First-principles data

1. second transition state for cleavage of the Si-N bond in the silicon nitride cluster model Si(NHSiH3)3-NH2 by aqueous NH2O⁻, 3 further explicit waters, etchant at 1 mol/L, associative path; at this point: H transfer: B3LYP-D4/C-PCM Si–N distance to the leaving group 1.913 Å, imag. freq. (abs. value) 1049 cm-1
2. gaseous Co(NH2NH)Cl: ωB97M-V//ωB97X-D3(BJ) lowest-energy spin multiplicity 4
3. adsorbed MoOBr on Mo(111): rev-vdW-DF2 shortest adsorbate-surface Mo-Mo bond length 2.53 Å, nearest-neighbour Br_ads–Mo_surf distance 2.63 Å, nearest-neighbour O_ads–Mo_surf distance 2.06 Å, intra-adsorbate Mo–Br bond length 2.57 Å, intra-adsorbate Mo–O bond length 1.96 Å
4. dissociative attachment process e + GaHI → I + GaH⁻ in the gas phase: ωB97M-V//ωB97X-D3(BJ) (remark: not checked against measurements) thermochemical onset at 0 K 1.52 eV
5. interstitial O in a non-crystalline In-Ga-Zn mixed oxide (In:Ga:Zn = 1:3:6 by moles of metal), where the defect of charge 0 is a peroxide species, each O coordinated to Ga and Zn, the first at 1.88 and 2.04 Å, the second at 1.99 and 2.00 Å, respectively: HSE06 (relaxed in HSE06) (remark: a learned potential made the glass; not checked against measurements, and a related check on crystals missed; one site in one model; a lower form of another sort isn't counted) (0/−1) defect level below the bottom of the conduction band 0.58 eV, (−1/−2) defect level below the bottom of the conduction band 1.66 eV, (0/−1) defect level above the top of the valence band 2.09 eV, (−1/−2) defect level above the top of the valence band 1.01 eV
6. Σ5 (001) twist grain boundary in diamond-cubic C: r2SCAN (remark: not checked against measurements) work of separation per unit area 7.69 J m-2
7. one Fe atom on a substrate-free 1T-PtS2 single layer with an isolated S vacancy in the upper atomic plane of S: r²SCAN+rVV10 (remark: this method missed its lab check) energy at the top of the pass-through barrier, relative to the atom far from the sheet -2.45 eV, saddle-point energy for Fe permeation through the sheet, relative to bulk Fe 2.43 eV, transition-state energy of through-layer migration, adatom on the pristine layer as reference -0.06 eV
8. an interstitial O2 molecule in amorphous In-Ga-Zn oxide (In:Ga:Zn = 2:1:1), mean over sites beside voids: r2SCAN (remark: a learned potential made the glass; not checked against measurements, and a related check on crystals missed) (0/−2) defect level below the bottom of the conduction band 0.38 eV, (0/−1) defect level below the bottom of the conduction band 0.40 eV, (−1/−2) defect level below the bottom of the conduction band 0.36 eV